AlN (aluminum nitride), Ca–Zn complex (Ca_Al–Zn_Al), charge 0, spin 1, about C1 symmetry, nucleus: Al with 4 N at 1.86 to 1.90 Å, 1.9 Å from the atom with the most spin, the lower in isotropic coupling's size of 2 such by DD-PBE0 on HSE06 geometries → e²qQ/h of ²⁷Al 6.25 MHz, spin density integrated over the atom's Voronoi cell -0.004 electrons
θ-Al2O3 (C2/m), N on O's site next to Si on Al's site, charge +1, spin 1/2, on the Al site with 4 O at a mean 1.77 Å and the O site with 3 Al at a mean 1.79 Å, about C1 symmetry, nucleus: Al with 5 O at 1.87 to 2.00 Å and 1 N at 1.97 Å, 1.97 Å from the atom with the most spin by r2SCAN on HSE06 geometries → e²qQ/h of ²⁷Al 3.69 MHz, spin density integrated over the atom's Voronoi cell -0.005 electrons